Crystal; System; Method; Remark; Result
an O vacancy near the interface of nitrided SiO2 on the polar faces of 4H-SiC; 2.1 Å into the amorphous SiO2 from interface 1, the Si face, (0001), of 4H-SiC against nitrided SiO2, total charge 0, reaction: Si-Si + HF → Si-F + H-Si; r²SCAN; "one path at one site in one model; an end point may not be fully relaxed; not checked against measurements"; "initial-state energy, EIS, with the lone neutral site and HF in the gas phase as the energy zero -0.37 eV; apparent reaction barrier measured from the isolated neutral site and gaseous HF 0.46 eV; final-state energy relative to the isolated neutral site and gas-phase HF -2.85 eV"
model 2 of the a-HfO2/a-SiO2 interface with a nearby oxygen vacancy; 5.3 Å into the amorphous SiO2 from interface 1, total charge 0, reaction: Si-Si + HF → Si-F + H-Si; HISS; "one path at one site in one model; not checked against measurements"; "initial-state energy, EIS, with the lone neutral site and HF in the gas phase as the energy zero -0.22 eV; apparent reaction barrier measured from the isolated neutral site and gaseous HF 1.19 eV; final-state energy relative to the isolated neutral site and gas-phase HF -2.39 eV"
oxygen vacancy near the GeO2/Ge(001) interface; 5.1 Å into the amorphous GeO2 from interface 2, total charge 0, reaction: Ge-Ge + HF → Ge-F + H-Ge; RPBE; "one path at one site in one model; may include a change elsewhere in the stack; not checked against measurements"; "initial-state energy, EIS, with the lone neutral site and HF in the gas phase as the energy zero -0.01 eV; apparent reaction barrier measured from the isolated neutral site and gaseous HF 1.15 eV; final-state energy relative to the isolated neutral site and gas-phase HF -0.49 eV"
a regular Si-Ge bond near the interface of SiO2 on Ge(001); 0.2 Å into the amorphous SiO2 from interface 2, total charge 0, reaction: Si-Ge + HF → Si-F + H-Ge; RPBE; "one path at one site in one model; an end point may not be fully relaxed; the path dips below its start; not checked against measurements"; initial-state energy, EIS, with the lone neutral site and HF in the gas phase as the energy zero 0.24 eV
V_O near the interface of orthorhombic Hf0.5Zr0.5O2 with its (100) face on amorphous SiO2; 5.0 Å into the amorphous SiO2 from interface 1, total charge 0, reaction: Si-Si + HF → Si-F + H-Si; RPBE; "one path at one site in one model; may include a change elsewhere in the stack; not checked against measurements"; "initial-state energy, EIS, with the lone neutral site and HF in the gas phase as the energy zero -0.14 eV; apparent reaction barrier measured from the isolated neutral site and gaseous HF 1.37 eV; final-state energy relative to the isolated neutral site and gas-phase HF -1.51 eV"